Simulation summary

HISS run on germanium dangling bond with two Si back-bonds and one Ge back-bond near the SiO2/Si0.75Ge0.25(001) interface, Si0.75Ge0.25 relaxed, 1.4 Å into the Si0.75Ge0.25 from interface 1, total charge 0, reaction: Ge• + H2 → Ge-H + H (remark: one path at one site in one model; an end point may not be fully relaxed; the same calculation in HSE06 missed its lab check) finished: reaction energy for infinitely separated reactants and products = 1.39 eV
LC-ωPBE run on Ge dangling bond backed by two Ge atoms and one Si atom near the interface of SiO2 on Si0.25Ge0.75(001) at its own lattice constant, 0.5 Å into the Si0.25Ge0.75 from interface 2, total charge 0, reaction: Ge• + H2 → Ge-H + H (remark: one path at one site in one model; the same calculation in HSE06 missed its lab check) finished: reaction energy for infinitely separated reactants and products = 1.19 eV